Calculated properties

Q: What does MS-B86bl give for Mg substituting for Sc (site 2 of 3) in LaSc3Zn4 in P4/mmm (1 in 12) (remark: doubtful: it includes the strain energy of another functional's geometry)?
A: The substitutional energy is 0.22 eV.

Q: What does r²SCAN+D4 give for Zn substituting for Cd (site 1 of 2) in MgCd3Te4 in Amm2 (1 in 12)?
A: The substitutional energy is 0.04 eV.

Task: estimate the MACE-MPA-0 (machine-learned potential) result for Pb_Mg in Mg₂Au₉Ag in P4/mmm, #123 (1 in every 4 substituted).
Answer: substitutional energy 2.02 eV

Q: What does GGA-PBEsol give for Ti substituting for Ta in HfTa2Nb3N6 in P-6m2 (1 in 8)?
A: The substitutional energy is -1.16 eV.

Task: estimate the HSE result for Ir_Ti in cubic TiS₂ in Fd3̄m, #227 (1 in every 16 substituted) (remark: doubtful: it includes the strain energy of another functional's geometry).
Answer: substitutional energy 3.61 eV

Task: estimate the r²SCAN result for P_N in Ti₃CAsN in P3̄m1, #164 (1 in every 8 substituted).
Answer: substitutional energy 2.70 eV

Task: estimate the SevenNet-0 (machine-learned potential) result for Au_Pt (4-fold site) in Ca₂Pt₃PdAl₄ in P4̄m2, #115 (1 in every 12 substituted) (remark: doubtful: it relaxed to a cell whose proportions differ from the given one's by over 8%).
Answer: substitutional energy 0.69 eV

Q: What does mBEEF give for Br_S (next to 3 Sn) in HfSnS₂Se₂ in C2/m, #12 (1 in every 8 substituted) (remark: doubtful: it includes the strain energy of another functional's geometry)?
A: The substitutional energy is 0.06 eV.

Task: estimate the r²SCAN result for Zn_Si in alpha-cristobalite SiO₂ in P4₁2₁2, #92 (1 in every 8 substituted).
Answer: substitutional energy 9.65 eV

Task: estimate the GGA-PBEsol result for Zr substituting for Hf in HfNi2B2 in I4/mmm (1 in 5).
Answer: substitutional energy 0.02 eV

Task: estimate the SevenNet-l3i5 (machine-learned potential) result for Si_Al in SrBi₂Al₂O₇ in R32, #155 (1 in every 8 substituted).
Answer: substitutional energy -0.21 eV

Task: estimate the SevenNet-l3i5 (machine-learned potential) result for Ca_Co in fcc Co (1 in every 27 substituted).
Answer: substitutional energy 1.83 eV

Q: What does rVV10 give for Sb substituting for Te (next to 2 Ga and 1 In) in In4Ga2Te3Se3 in Cm (1 in 9)?
A: The substitutional energy is 1.07 eV.

Task: estimate the GGA-PBEsol result for Pb_Ga (site 2 of 2) in Ga₄Al₃P₇ in Imm2, #44 (1 in every 8 substituted).
Answer: substitutional energy 2.17 eV

Task: estimate the MS0 result for Ge substituting for Bi (site 3 of 4) in Bi4Sb2S2Te7 in P1 (1 in 8) (remark: doubtful: it includes the strain energy of another functional's geometry).
Answer: substitutional energy 0.65 eV

Task: estimate the mBEEF result for Sb_Si (next to 6 Ni and 2 Si) in PtNi₃Si₄ in P2₁/m, #11 (1 in every 16 substituted) (remark: doubtful: it includes the strain energy of another functional's geometry).
Answer: substitutional energy 1.06 eV

Q: What does PET-OMat-S (machine-learned potential) give for Zn_Ga (site 4 of 6) in Ga₆N₃P₂As in Pm, #6 (1 in every 12 substituted)?
A: The substitutional energy is 0.59 eV.

Task: estimate the GGA-PBEsol result for Ir substituting for Co in CoPt3 in I4/mmm (1 in 8).
Answer: substitutional energy 0.44 eV

Task: estimate the GGA-PBEsol result for Mn_Fe in Cr₃Fe₃GeAs₂ in P31m, #157 (1 in every 9 substituted) (remark: doubtful).
Answer: substitutional energy 0.12 eV

Task: estimate the PET-OMat-S+D3(BJ) (machine-learned potential) result for Cd_Cu in KNaCuAs in P2₁/m, #11 (1 in every 8 substituted).
Answer: substitutional energy 0.38 eV

Q: What does vdW-DF2 give for Hf substituting for La in BaLa2ZnS5 in I4/mcm (1 in 8) (remark: doubtful: it includes the strain energy of another functional's geometry)?
A: The substitutional energy is 3.75 eV.

Task: estimate the r²SCAN result for Pd substituting for W in W in Im-3m (1 in 32) (remark: doubtful).
Answer: substitutional energy 1.47 eV

Q: What does r²SCAN give for P_S (site 2 of 3) in Pb₂STe in P1, #1 (1 in every 6 substituted)?
A: The substitutional energy is 1.90 eV.

Task: estimate the GGA-PBEsol result for Pb substituting for Mg in CaMg2Ir in Cmcm (1 in 16).
Answer: substitutional energy 0.02 eV